{"formula": "cubic MoCr2", "sg": "Fd-3m", "case": "neutral Mo_Cr, 24-atom supercell", "xc": "r2SCAN meta-GGA", "electronic density of states near the Fermi level (within about 0.4 eV) [states/eV per atom]": 1.197}
{"formula": "rhombohedral HfZr3Se4H8", "sg": "R3m", "xc": "WC", "excess enthalpy over a mechanical mixture of R3m HfSeH2 and R3m ZrSeH2 [meV atom⁻¹]": -0.285}
{"formula": "tetragonal HfGeTe", "sg": "P4/nmm", "xc": "GGA-PBEsol", "electronic density of states near the Fermi level (within about 0.2 eV) [states/eV per atom]": 0.210}
{"formula": "rhombohedral NaBaSr3Ta3O12", "sg": "R-3m", "xc": "GGA-PBEsol", "orientationally averaged electronic relative permittivity ε_r,∞": 4.651, "direction-averaged n(0)": 2.157, "birefringence Δn (n_e − n_o)": -0.005}
{"formula": "monoclinic HfTi4MoN6", "sg": "C2/m", "xc": "r2SCAN+D3(BJ)", "electronic density of states near the Fermi level (within about 0.4 eV) [states/eV per atom]": 0.394}
{"formula": "monoclinic VPt3S2Se6", "sg": "Pm", "xc": "rVV10", "total magnetic moment per atom [μB/atom]": 0.11}
{"formula": "triclinic Au8ZnAl2", "sg": "P-1", "xc": "GGA-PBEsol", "cell parameter a [Å]": 4.831, "unit cell dimension b [Å]": 5.797, "c-axis length [Å]": 7.374, "mass per unit volume [g/cm3]": 15.31, "average nearest-neighbor distance [Å]": 2.622, "separation of the closest pair of atoms [Å]": 2.553}
{"formula": "NbIr2Cu", "case": "thin film exposing the (100) face, t_film ≈ 8 Å, surface ∥ parent {110}_tet", "xc": "r2SCAN meta-GGA", "vacuum work function [eV]": 4.60}
{"formula": "rhombohedral cadmium metastannate", "case": "Ru_Sn, site fraction 1/8", "xc": "r2SCAN meta-GGA", "substitutional energy [eV]": 2.61}
{"formula": "monoclinic Ta3ReS6Se2", "sg": "Cm", "case": "Sb_Se, site fraction 1/4", "xc": "vdW-DF-cx", "remark": "doubtful: it includes the strain energy of another functional's geometry", "substitutional energy [eV]": 1.82}
{"formula": "Pt4NiAlCo4", "sg": "Cmmm", "xc": "PET-OMat-S (machine-learned potential)", "remark": "doubtful: the cell and its end members may not have kept one structure", "excess enthalpy over a mechanical mixture of Cmmm Pt4NiAl5 and Cmmm Pt4NiCo5 [meV atom⁻¹]": -11.71}
{"formula": "Cs5CuAs2", "sg": "R-3m", "case": "(10-10) surface, 8.8 Å film", "xc": "r2SCAN+D3(BJ)-ATM", "vacuum work function [eV]": 1.44}